RPBE ΔSCF on r2SCAN+rVV10 geometries predicts that a Zn atom (in CH3Zn; bonded to C, and to 3 Mo of the surface) of reacted ZnMe2 (split into CH3Zn (on Mo) and CH3 (on Mo)) on clean (110) surface of molybdenum (θ = 0.89 nm⁻²) (remark: its lab check passed, but had no case like this; its calibration, in a metal, may not carry over; other products may be lower) has an E_B(Zn 2p3/2) (E_F = 0, calibrated to one experimental line) of 1020.95 eV.
HISS gives interstitial oxygen near the interface between amorphous HfO2 and the underlying amorphous In3GaZn2O8 (4.3 Å inside amorphous In3GaZn2O8 from interface 2, 1×In + 2×O bonding in charge state +2, 3×In + 1×Zn in charge state -2) (remark: one site in one model; a metastable level in HSE06; the glass itself may hold the carrier; its depth differs with its charge; the same calculation in HSE06 missed its lab check) a Fermi level above the amorphous In3GaZn2O8 VBM at which charge states +1 and 0 have equal formation energy of 0.73 eV.
HSE06 ΔSCF on r2SCAN+rVV10 geometries gives an Al atom (in AlClHO; bonded to O and Cl, and to 2 O of the surface) of the adsorbed product of the step O-AlCl2* + H2O → O-AlCl(OH)* + HCl (earlier: AlCl3 monomer binds at O-H and loses Cl as HCl) on hydroxylated hexagonal La2O3(0001), with 10.0 OH per nm² (coverage 0.83 per nm²) (remark: not checked against measurements; one of several forms of this termination; the surface is metastable, as it has a lower form; the product may have lower forms; a little less sure, as it converged slowly) an Al 2p3/2 binding energy shift relative to Al bonded to 3 Cl in gas-phase AlCl3 of -5.20 eV.
LAK on r2SCAN geometries gives an O atom (of a hydroxyl; neighbours Ga at 1.95 Å (which has 5 O), Ga at 2.18 Å (5 O); H at 0.965 Å; 0.97 Å from the defect) at interstitial H (charge -1; as a hydroxyl; nearest metals Ga at 2.6 Å, Ga at 2.7 Å, Ga at 2.8 Å, Ga at 2.9 Å and Ga at 3.0 Å) in amorphous indium gallium oxide with an atomic In:Ga ratio of 1:5 (remark: such values missed their lab check; a learned potential made the glass; metals trap two of the electrons, and in HSE06 such forms are almost never as stable as charge +1; includes a lasting rearrangement of the glass) a ¹⁷O NMR quadrupolar coupling parameter C_Q of -7.23 MHz and a quadrupolar asymmetry of 0.30.
PBEsol on rescaled r2SCAN geometries predicts that cleavage on the (0001) plane of ZnO (P63mc) (wurtzite structure, with a stepped cut in a cell of 6.48 × 6.48 Å at 60°) (remark: not checked against measurements; may depend on the slab's thickness) has an ideal work of separation to form two relaxed surfaces in the most favorable configuration found with r2SCAN of 2.84 J/m2.
RPBE + defect scattering theory predicts that interstitial O next to a vacancy of Al in PdAl (P213) (remark: not checked against measurements; only metastable, as the same atoms are lower as a pair) has a dρ_0/dc (c → 0) of 62.6 μΩ cm per at.%.
ωB97M-V/C-PCM//B3LYP-D4 predicts that the aqueous cleavage of the Si-N bond of SiF3-NHSiH3 (a cluster model of silicon nitride) by HF2⁻ (6 further explicit waters, etchant at 1 mol/L, an alternative to the lowest path found, associative path) (remark: this method missed its lab check; the vibrations don't confirm a saddle; ωB97M-V's Si-N barriers are far below those from measured etch rates) has a Gibbs free energy barrier at 25 °C (largest rise from the reactants or any preceding minimum) of 43.3 kJ mol⁻¹.
RPBE//rev-vdW-DF2 gives the reaction H2* + Cl* → HCl* + H* on Al-terminated Al3Ta(110) precovered with 8.6 Cl per nm² (1.4 nm² surface supercell) (remark: not checked against measurements; the surface itself rearranges; an adsorbed state may be short-lived; the layer rearranges into a lower form than its reference; the layer has a lower arrangement that the search missed; may include a further rebuilding of the surface) a reaction energy with each species adsorbed separately of -0.13 eV.
DFT (PBEsol) gives wurtzite AlN co-doped with 12.5% Mg and 12.5% Hf on the cation sublattice, with the dopants forming complete columns along the c axis (stress: 0, cell: Al36Mg6Hf6N48, polarization reversal path: lowest found without constraints, formula units switched: 48) (remark: not checked against measurements) a ferroelectric switching energy barrier of 71.3 meV per formula unit.
r2SCAN with a full core hole predicts that an O atom (neighbours Ga at 1.84 Å (which has 5 O), Zn at 1.99 Å (5 O), Zn at 2.06 Å (5 O), In at 2.11 Å (5 O)) in In-Ga-Zn oxide (amorphous, 5:1:6 metal atomic ratio) (non-defective cell, melt-quench realization 5, spectrum broadened by 1 eV, photon energies calibrated using the experimental ZnO peak) (remark: not checked against measurements; a learned potential made the glass) has an O K-edge absorption cross section at the 1st of 3 peaks of 1.16 Mb, an O K-edge XAS intensity at the top of peak 2 of 3 (as a cross section) of 0.60 Mb and a peak absorption cross section σ_peak at the oxygen K edge (3rd peak out of 3) of 0.63 Mb.
r2SCAN meta-GGA predicts that an O atom (bonded to 3 In; 3.79 Å from the defect) at an O vacancy (charge 0; the missing O was bonded to 4 In; nearest metals In at 1.7 Å, In at 2.2 Å, In at 2.3 Å, In at 2.6 Å and In at 3.8 Å) in amorphous In2O3 (a-In2O3) (remark: not checked against measurements; a learned potential made the glass; it may ionize in a larger cell; includes a lasting rearrangement of the glass; with the core hole its sign may differ) has an O 1s XPS binding energy shift (initial-state approximation) referenced to the mean of all O sites in the defect-free film of -0.09 eV and an O 1s binding energy shift in the initial-state approximation, relative to the same atom without the defect of -0.05 eV.
rev-vdW-DF2 predicts that SiH3Cl adsorbed on Si-terminated tetragonal MoSi2(112) precovered with 4.0 PF3 per nm² (1.24 nm² cell) (remark: this method missed its lab check on clean surfaces; an adsorbed state may be short-lived; the layer has a lower arrangement that the search missed; the search may have missed a lower arrangement of the layer) has an adsorption energy E_ads (negative = bound) of -0.42 eV and a weakening of adsorption relative to the clean surface (positive if weaker) of -0.08 eV.
LAK on r2SCAN geometries predicts that an O atom (bonded to 2 In and 1 Ga; to 3 In and 1 Ga without the defect; 2.72 Å from the defect) at an O vacancy (charge +2; the missing O was bonded to 4 In; nearest metals In at 2.2 Å, In at 2.4 Å, In at 2.6 Å, In at 2.7 Å and In at 3.5 Å) in amorphous indium gallium oxide with an atomic In:Ga ratio of 2:1 (remark: such values missed their lab check; a learned potential made the glass) has a ¹⁷O NMR quadrupolar coupling parameter C_Q of -3.41 MHz.
r2SCAN meta-GGA predicts that a Ga atom (bonded to 4 O; 2.79 Å from the defect) at an O vacancy holding one H (charge +1; as H on metal; the missing O was bonded to 3 Ga; nearest metals Ga at 1.6 Å, Ga at 2.8 Å, Ga at 2.9 Å, In at 3.1 Å and Ga at 3.5 Å) in amorphous In-Ga oxide (In:Ga = 1:2) (remark: such values missed their lab check; a learned potential made the glass) has a ⁷¹Ga quadrupole coupling constant (C_Q) of 13.2 MHz and a quadrupolar asymmetry of 0.61.
harmonic transition-state theory on rev-vdW-DF2 gives the reaction CO* → C* + O* on Si-terminated NiSi2(111) precovered with 7.8 CO per nm² (1.15 nm² cell) (remark: this method missed its lab check on clean surfaces' barriers; the surface itself rearranges; an adsorbed state may be short-lived; the layer has a lower arrangement that the search missed; the layer is metastable) a decadic logarithm of the forward rate coefficient in s⁻¹ at 200 °C of -2.2, a decadic logarithm of the forward rate coefficient in s⁻¹ at 300 °C of 0.6 and a decadic logarithm of the forward rate coefficient in s⁻¹ at 400 °C of 2.5.
PBEsol ΔSCF on r2SCAN+rVV10 geometries gives a surface W atom (bonded to 10 W, and to C of the adsorbate; level with the adsorbate-free surface's top heavy atom; one of 2 alike) beside the adsorbed product of the step AlMe2* → AlMe* + Me* (earlier: AlMe3 monomer dissociates at its bond to Me) on clean (110) surface of tungsten (θ = 0.88 nm⁻²) (remark: its lab check passed, but had no case like this; the product may have lower forms) an E_B(W 4f7/2) (E_F = 0, calibrated to one experimental line) of 31.20 eV and a W 4f7/2 relative binding energy (substrate line set to zero) of -0.19 eV.
DD-PBE0 on HSE06 geometries predicts that sulfur substituting for oxygen in cubic MgO (Fm-3m) (charge +1, spin 1/2, about D2h symmetry, nucleus: Mg with 6 O at 2.10 to 2.11 Å, 3.63 Å from the atom with the most spin, mean of 4 alike) (remark: the isotropic part lacks core polarization) has a ²⁵Mg isotropic hyperfine coupling constant of 0.47 MHz and a ²⁵Mg axial hyperfine parameter b (A∥ = a + 2b) of -0.08 MHz.
r2SCAN ΔSCF gives an oxygen vacancy paired with a hydrogen interstitial defect in tetragonal ZrSiO4 (I4_1/amd) (charge +1, atom: Zr with 7 O at 2.04 to 2.28 Å and 1 H at 2.34 Å, 2.3 Å from the defect) (remark: such values missed their lab check, which had only other elements; the H fills the vacancy) a ΔE_B(Zr 3d) relative to the perfect crystal of 0.46 eV, an initial-state component of the zirconium 3d XPS chemical shift, referenced to the defect-free host of 0.53 eV and a ΔE_B(Zr 3d) due to final-state effects (vs. the pristine host) of -0.07 eV.
r2SCAN+rVV10 on rev-vdW-DF2 geometries predicts that an ordered monolayer of the amine C6H7N (R-NH2 → RNH2*, R = phenyl) on (111) face of bare platinum (5 molecules per square nanometre, with 2 in the computational cell) (remark: not checked against measurements; not every molecule is bonded to the surface) has an average reaction energy per adsorbate (uncoated surface and gas as reference, negative = favourable) of -1.20 eV.
DD-PBE0 on HSE06 geometries predicts that zinc substituting for aluminum paired with zirconium substituting for aluminum in α-Al2O3 (charge +1, spin 1/2, about C1 symmetry, nucleus: O with 3 Al at 1.86 to 1.94 Å and 1 Zn at 2.20 Å, 2.7 Å from the atom with the most spin) has a ¹⁷O A_iso of -4.69 MHz, an anisotropic ¹⁷O hyperfine coupling constant b (A∥ = a + 2b) of -4.37 MHz, a ¹⁷O quadrupole coupling constant of 2.60 MHz and a spin density integrated over the atom's Voronoi cell of 0.022 electrons.
HSE06 hybrid DFT gives an oxygen vacancy in bromellite (BeO) (overall spin moment 0 μB when the defect charge is 0, 1 μB when it is -1) (remark: one charge is never the lowest (negative U); such energies were too low in their lab check) an E_opt (vertical), electron photoionization to the conduction band from charge -1 of 2.63 eV and a vertical photoluminescence energy for hole capture at charge -1 of 6.93 eV.
HSE06 on r2SCAN geometries predicts that a Zn atom (bonded to 5 O; 3.39 Å from the defect) at an O vacancy (charge +2; the missing O was bonded to 2 In and 1 Zn; nearest metals In at 2.3 Å, Zn at 2.4 Å, In at 2.6 Å, Zn at 2.9 Å and In at 3.1 Å) in amorphous In-Ga-Zn oxide (In:Ga:Zn = 4:1:1) (remark: such values missed their lab check; a learned potential made the glass) has a ⁶⁷Zn NQCC (C_Q) of 9.8 MHz.
RPBE on r2SCAN geometries gives Fe on Ti's site in Ti3SiC2 (P63/mmc) (the lowest of the inequivalent sites) a local magnetic moment on Fe of 1.87 Bohr magnetons.
ωB97X-D3(BJ) predicts that the Ga(CH3CH)(C2H5)2 + HBr abstraction channel of the gas-phase Br + Ga(C2H5)3 reaction has a molar activation entropy from infinitely separated reactants along the doublet reaction path at 1 bar and 298 K of -93.4 J/(mol K) and a ΔE_ZPE (doublet TS minus separated reactants) of -15.7 kJ mol⁻¹.
r2SCAN-D4//ωB97X-D3(BJ) predicts that the gas-phase dissociative ionization e⁻ + CoCp(CO)(SMe2) → Co(CO)(SMe2)⁺ + Cp + 2 e⁻ (remark: not checked against measurements; a ground state's spin is unsure) has a thermodynamic energy threshold E_thr at 0 K of 9.52 eV.
RPBE//r2SCAN+rVV10 gives the ligand transfer F* + SiCl2(CH3)2 → Cl* + SiFCl(CH3)2, which hands Cl to a top Ga atom (originally bonded to 5 F) on non-crystalline GaF3 (surface unit cell of 1.39 nm²) (remark: not checked against measurements; one site of one small amorphous model) a relative energy of the most stable bound configuration found, referenced to the separated reactants of -0.54 eV and an energy of the separated products relative to the most strongly bound state found of -0.20 eV.
r2SCAN on HSE06 geometries predicts that tungsten substituting for hafnium paired with an oxygen vacancy in HfZrO4 (Pc) (polar orthorhombic phase, Hf and Zr in alternate (001) planes, charge +1, spin 1/2, on the O site with 2 Hf and 2 Zr at a mean 2.19 Å, about C1 symmetry, nucleus: O with 1 W at 2.14 Å, 2 Zr at 2.16 to 2.23 Å, 1 Hf at 2.17 Å and 1 O at 2.45 Å, 2.14 Å from the atom with the most spin) (remark: in a test radical the isotropic part was over 25% off the all-electron value) has a ¹⁷O A_iso of -1.79 MHz and an anisotropic ¹⁷O hyperfine coupling constant b (A∥ = a + 2b) of -3.02 MHz.
r2SCAN+rVV10//rev-vdW-DF2 predicts that adsorbed N2 on Si/Ti-terminated Ti5Si3(0001) (remark: the same calculation in rev-vdW-DF2 missed its lab check on binding energies; run without spin, with rev-vdW-DF2's change with spin added; the program warned about an electronic state) has a Gibbs free energy change on adsorption (harmonic) at 200 °C and 10 Pa of -1.39 eV, a Gibbs free energy change on adsorption (harmonic) at 300 °C and 10 Pa of -1.14 eV and a Gibbs free energy change on adsorption (harmonic) at 400 °C and 10 Pa of -0.89 eV.
optB88-vdW//rev-vdW-DF2 predicts that WOCl4(a) → WCl4(a) + O(a) on Si-terminated t-WSi2(112) predosed to a coverage of 5.6 I atoms/nm² (1.24 nm² surface supercell) (remark: the same calculation in rev-vdW-DF2 missed its lab check on clean surfaces' barriers; the layer has a lower arrangement that the search missed; the barrier may be too high, as the path starts above the reactants' lowest state; the surface itself rearranges; the layer rearranges into a higher form than its reference, and a lower one may exist; may include a further rebuilding of the surface; the clean surface was searched harder than the layer; it binds differently on the clean surface) has a coverage-induced shift of the transition-state energy from its clean-surface value, both relative to the gas phase of 1.56 eV.
rev-vdW-DF2 gives an ordered monolayer of the alkene C6H12 (C-H* + R-CH=CH2 → C-CH2CH2R*, R = butyl) on diamond(111) fully terminated by H, one H per top-layer C atom (3.65 molecules per square nanometre, with 1 in the computational cell) (remark: this kind of calculation missed its lab check; such changes were mostly too negative) a ΔΦ (vacuum level shift, no band bending) of -0.29 eV.
r2SCAN+rVV10 gives the etch step (*Si)(*SiH)SiBr2 + Br2(g) → (*SiH)SiBr3 + *SiBr (Br2 breaking the Si-Si back bond; once the site has reacted with 1 HBr) on H-Si(110) surface with each top Si atom singly terminated (1.25 nm² supercell) a Δμ_⊥ per cell (initial surface → adsorbed products, outward positive) of -0.10 e Å.
HSE06 on r2SCAN geometries predicts that an O atom (bonded to 2 In and 1 Ga; 3.40 Å from the defect) at interstitial H (charge -1; as H on metal; nearest metals In at 1.8 Å, In at 2.2 Å, In at 2.5 Å, Ga at 3.0 Å and Ga at 3.2 Å) in amorphous indium gallium oxide with an atomic In:Ga ratio of 1:1 (remark: such values missed their lab check; a learned potential made the glass; usually not the lowest form at this charge) has a ¹⁷O NMR quadrupolar coupling parameter C_Q of 5.47 MHz.